With PBE, we obtain for the (11-20) surface of Ge5Si2C (P3m1) (d_slab = 3.8 Å) (remark: doubtful: it includes the strain energy of another functional's geometry) an E_surf of 0.6 J/m^2.
Calculations on Sn3Ge2SiN8 (Pm) with PBEsol (remark: doubtful) yield an average ε∞ of 5.722 and a n_avg (long-wavelength limit, mean over directions) of 2.392.
Calculations on ScGe2SbS5 (P3m1) with r2SCAN+rVV10 yield an a-axis lattice constant of 3.796 Å, a unit-cell parameter c of 15.31 Å, a ρ of 4.104 g cm⁻³, an avg. NN distance rNN of 2.616 Å and an avg. interlayer spacing of 15.31 Å.
With PBEsol, we obtain for neutral interstitial Li in ordered Sn0.125Si0.875C (Pm) (32 atoms per supercell, pure elements as reference) a formation energy E_f of 2.1 eV.
With LDA, we obtain for an atomically thin sheet of ZrHfSe3Te (Pm) (3-layer-thick film) a work function φ of 5.3 eV.
Calculations on Si2N2O (Cmc21) with B3LYP yield a computed max. energy gap near EF of 6.902 eV and a computed highest occupied to lowest unoccupied eigenvalue gap of 6.902 eV.
Calculations on an atomically thin sheet of Ge4H with LAK yield an ionization potential (IP) of 4.5 eV.
Calculations on a neutral missing N atom (site 1 of 3) in Nb2Zr3HfN6 (P-6m2) (supercell size: 48 atoms) with r2SCAN yield an average displacement of first-nearest-neighbor atoms away from the defect site of 0.025 Å and a maximum change in position of a host atom of 0.060 Å.
With PBEsol, we obtain for a neutral missing Pt atom in PdPtIr2Si4 (Pm) (supercell size: 32 atoms) an average displacement of first-nearest-neighbor atoms away from the defect site of -0.074 Å and a maximum change in position of a host atom of 0.247 Å.
Calculations on the (001) surface of pseudobrookite magnesium dititanate (d_slab = 15.2 Å) with PBE yield an ionization potential (IP) of 6.1 eV.
With rVV10, we obtain for a sheet of rucklidgeite (PbBi2Te4) (R-3m) (1 layer) a conduction-band effective mass of 0.09 m_e.
With PBEsol, we obtain for GaLiSSe (Pmn2_1) an a-axis lattice constant of 3.873 Å, a unit cell dimension b of 8.293 Å and a unit-cell parameter c of 5.406 Å.
With MACE-MPA-0 (machine-learned potential), we obtain for a neutral missing Ge atom (8-fold site) in orthorhombic molybdenum digermanide (molybdenum-rich, 24 atoms/cell) a formation energy E_f of 1.2 eV.
With PBEsol, we obtain for a sheet of Sn2Pt2Se5S3 (remark: doubtful: it includes the strain energy of another functional's geometry) an enthalpy of formation of -0.4 eV atom⁻¹.
With PBE, we obtain for a neutral N vacancy (next to 5 Ti and 1 Zr) in ZrTi2N3 (I4/mmm) (30-atom cell, from the pure elements) a formation energy E_f of 2.6 eV.
With RPBE+D3(BJ), we obtain for the (11-20) surface of ordered HgSe0.5Te0.5 (P3m1) (d_slab = 4.4 Å) an ionization potential (IP) of 5.1 eV.